Simulation summary

| Formula | Space group | System | Functional | Calculated electronic band gap [eV] | experiment |
|---|---|---|---|---|---|
| ordered Mg0.5Hg0.5Te | P-4m2, tetragonal | (001)-plane biaxial strain: -0.5% | BLYP | 0.5 | - |
| TaRu2Si | P4/mmm, tetragonal | cell parameters taken from WRu2Si | rSCAN | 0.0 | - |
| Cu3MoN4 | Pmn21 | - | HISS | 0.0 | - |
| Cd2Hg2ZnSTe4 | Cm | - | hybrid DFT (HSE06) | 0.8 | - |
| In3Ga5Se5S3 | P3m1 | at 4 GPa | DFT (LDA) | 0.7 | - |
| Ni3Ga2Al | P-3m1 | - | SCAN | 0.0 | - |
| ZnIn2Se4 | P-42m, tetragonal | +2% biaxial (001) strain at constant perpendicular cell length | HISS | 2.1 | unstrained ZnIn2Se4 (phase not stated): band gap = 1.82 eV (single crystal, photoelectric measurements) |
| La6N2O2SeS3 | Cm, monoclinic | - | DD-RSH-CAM | 3.3 | - |
| Sr4SnTe5 | I4/mmm, tetragonal | - | WC | 0.9 | - |
| RaIn2H6 | R3m, rhombohedral | - | DD-RSH-CAM | 3.7 | - |
| YZnNiPb2 | I-4m2, tetragonal | - | r²SCAN+rVV10 | 0.0 | - |
| ordered Zn0.25Cd0.75S0.5Te0.5 | Fmm2, orthorhombic | - | HISS+SOC | 1.5 | - |
| CaSiO3 | Imma, orthorhombic | - | evGW0@r²SCAN | 7.0 | - |
| ordered LiSe0.75S0.25 | P3m1, trigonal | - | PBE0 | 2.0 | - |
| CsRb2Bi3Te2SSe3 | Cm, monoclinic | - | hybrid DFT (HSE06) | 1.6 | - |
| Sc3Ni2Zn | P4/mmm | on the lattice of Sc3Pd2Zn | DFT-PBEsol | 0.0 | - |